{"compound": "tetragonal Ti2PbSrO6", "space_group": "P4/mmm, no. 123", "system": "-1% biaxial strain in the (001) plane", "method": "PBEsol", "remark": "doubtful", "hole conductivity effective mass (directional harmonic mean) [m0]": 0.812}
{"compound": "monoclinic NiPdPt2Si4", "space_group": "Pm, no. 6", "method": "PET-OMat-S (machine-learned potential)", "lowest zone-center optical phonon frequency (negative if imaginary) [cm^-1]": 60.77}
{"compound": "cubic SnMg4SiO8", "space_group": "F-43m, no. 216", "method": "LDA", "CBM effective mass [m0]": 0.33}
{"compound": "GeSiN2O", "space_group": "Cm", "system": "+1.5% biaxial strain in the (001) plane", "method": "PET-OMat-S (machine-learned potential)", "strain energy [meV per atom]": 4.599, "mean biaxial stress (tension positive) [GPa]": 4.099}
{"compound": "wurtzite CdSe", "space_group": "P63mc", "method": "PET-OMat-S (machine-learned potential)", "remark": "without LO-TO splitting", "top zone-centre optical mode [cm^-1]": 174}
{"compound": "TiInN2", "space_group": "P4/mmm", "method": "PBEsol", "ΔHf [eV/atom]": -0.55}
{"compound": "cubic NiAs2 (nickel diarsenide)", "space_group": "Fm-3m, no. 225", "system": "+1.5% uniaxial strain along [110]", "method": "PBE", "lowest zone-center optical phonon frequency (negative if imaginary) [cm^-1]": 155.8}
{"compound": "tetragonal ordered InP0.6As0.4", "space_group": "I-4m2, no. 119", "system": "-1% uniaxial strain along [100]", "method": "GFN1-xTB (tight binding)", "V/N [Å3/atom]": 27.0}
{"compound": "hexagonal PbVS2", "space_group": "P6_3/mmc, no. 194", "system": "-3% biaxial strain in the (11-20) plane, other dimensions held", "method": "rev-vdW-DF2", "remark": "doubtful", "density of states N(E) averaged over approximately EF ± 0.2 eV [states/eV per atom]": 0.317}
{"compound": "monoclinic AlGaO3", "space_group": "Cm, no. 8", "method": "rev-vdW-DF2", "CBM effective mass [m0]": 0.32}
{"compound": "hexagonal Bi2Tl", "space_group": "P6/mmm, no. 191", "method": "PW91", "density of states N(E) averaged over approximately EF ± 0.2 eV [states/eV per atom]": 0.508, "orientationally averaged unscreened plasma frequency [eV]": 7.254, "ωp (basal plane) [eV]": 6.693, "intraband plasma energy for polarisation parallel to the c axis [eV]": 8.262, "⟨ρλ⟩ (orientational average) [10⁻¹⁶ Ω m²]": 10.96, "basal-plane ρλ [10⁻¹⁶ Ω m²]": 12.77}
{"compound": "rhombohedral Ti2AlCuO6", "space_group": "R3, no. 146", "system": "+2.4% biaxial strain in the (0001) plane", "method": "r²SCAN+D3(BJ)", "lowest zone-center optical phonon frequency (negative if imaginary) [cm^-1]": 82.10}
{"compound": "orthorhombic Ti2ZrBa3O9", "space_group": "Cmm2, no. 35", "system": "+1.6% biaxial strain in the (100) plane", "method": "LAK", "CBM effective mass [m0]": 0.74}
{"compound": "ZnO", "space_group": "F-43m", "method": "PBEsol", "remark": "doubtful", "static relative permittivity": 11.5, "measured": "ZnO (P63mc): static permittivity = 8.5 (300 K)"}
{"compound": "InAl5N6", "space_group": "Cm", "method": "r2SCAN", "lattice parameter a [Å]": 11.63, "lattice parameter b [Å]": 3.166, "lattice constant c [Å]": 7.533, "crystallographic density Dx [g/cm³]": 4.133, "mean nearest-neighbour (NN) spacing [Å]": 1.904, "conventional-cell β [degrees]": 104.8}
{"compound": "cubic Sn8Ge7C", "space_group": "F-43m, no. 216", "method": "RPBE", "density of states N(E) averaged over approximately EF ± 0.4 eV [states/eV per atom]": 0.143}
{"compound": "CuAu-ordered GaAs0.5P0.5", "space_group": "P-4m2, no. 115", "method": "PBE", "V/N [Å3/atom]": 22.3}
{"compound": "Bi4Sb2Te9", "system": "2D form, +1% biaxial strain in its plane", "method": "PBE+D3", "remark": "doubtful", "ionization potential (IP) [eV]": 5.21}
{"compound": "orthorhombic ordered Mg0.75Zn0.25O", "space_group": "Pmmm, no. 47", "system": "-1% uniaxial strain along [100]", "method": "WC", "V/N [Å3/atom]": 9.5}
{"compound": "Si2GeSn", "space_group": "P3m1", "system": "+1.5% uniaxial strain along [11-20]", "method": "GFN1-xTB (tight binding)", "strain energy [meV per atom]": 1.351, "uniaxial stress σ (positive in tension) [GPa]": 1.096}
{"compound": "hexagonal Al2Zn2O5", "space_group": "P6_3/mmc, no. 194", "system": "-3% biaxial strain in the (10-10) plane", "method": "SevenNet-l3i5 (machine-learned potential)", "V/N [Å3/atom]": 10.3}
{"compound": "Sc2InGaS6", "space_group": "P-3m1", "method": "SevenNet-l3i5 (machine-learned potential)", "ΔHf [eV/atom]": -1.02}
{"compound": "orthorhombic Ag2SO4", "space_group": "Fddd", "method": "PBE+D3(BJ)", "lattice parameter a [Å]": 5.564, "lattice parameter b [Å]": 11.12, "lattice constant c [Å]": 12.50, "crystallographic density Dx [g/cm³]": 5.354, "mean nearest-neighbour (NN) spacing [Å]": 1.739, "measured": "a = 5.82 Å (oF56, on the paper's own axes), density = 5.46 g/cm³ (298 K)"}
{"compound": "orthorhombic Ta2CaSrO6", "space_group": "Amm2, no. 38", "method": "rev-vdW-DF2", "density of states N(E) averaged over approximately EF ± 0.2 eV [states/eV per atom]": 0.251}